Calculated properties

compound; space group; system; method; result
B2 NiAl; Pm-3m; -1% uniaxial strain along [111]; PET-OMAD-S (machine-learned potential); lowest optical phonon at the zone centre (negative if imaginary) 294.9 cm⁻¹
orthorhombic Al4InN5; Immm, No. 71; -; PET-OMat-S (machine-learned potential); lowest optical phonon at the zone centre (negative if imaginary) -170.1 cm⁻¹
tetragonal SrScGaO4; I4mm, No. 107; -; MACE-MPA-0 (machine-learned potential); lowest optical phonon at the zone centre (negative if imaginary) -220.3 cm⁻¹
Ruddlesden-Popper Ba2SnO4; I4/mmm, No. 139; ε_biax = -1.5% in the (110) plane; DFT (PBEsol); "lowest optical phonon at the zone centre (negative if imaginary) 84.74 cm⁻¹; mean electronic relative permittivity 4.370; long-wavelength refractive index (mean over directions) 2.091"
orthorhombic SrHgPBr; Pmm2, No. 25; uniaxial strain ε = +1% along [001]; PET-OMAD-S+D3(BJ) (machine-learned potential); lowest optical phonon at the zone centre (negative if imaginary) 54.20 cm⁻¹
trigonal ScAlBN3; P-3m1, No. 164; -; PET-OMat-S (machine-learned potential); lowest optical phonon at the zone centre (negative if imaginary) -391.9 cm⁻¹
Zn2SeTe; P3m1; +1.5% biaxial strain in the (11-20) plane, other dimensions held; Stillinger-Weber (force field); lowest optical phonon at the zone centre (negative if imaginary) 75.42 cm⁻¹
rhombohedral ScCl3; R-3, No. 148; -; r2SCAN+rVV10; lowest optical phonon at the zone centre (negative if imaginary) 85.96 cm⁻¹
trigonal NaLiS2; P3m1, No. 156; -; SevenNet-l3i5 (machine-learned potential); lowest optical phonon at the zone centre (negative if imaginary) -48.57 cm⁻¹
cubic BaPbNb2O6; Fm-3m, No. 225; -; DFT (PBEsol); lowest optical phonon at the zone centre (negative if imaginary) 27.54 cm⁻¹
trigonal ScLuAl2O6; P-3m1, No. 164; -; PET-OMat-S (machine-learned potential); lowest optical phonon at the zone centre (negative if imaginary) 103.1 cm⁻¹
hexagonal GeSiC2; P-6m2, No. 187; uniaxial strain ε = +0.5% along [0001]; PBEsol+D3(BJ)-ATM; "lowest optical phonon at the zone centre (negative if imaginary) 51.70 cm⁻¹; mean electronic relative permittivity 9.822; long-wavelength refractive index (mean over directions) 3.134"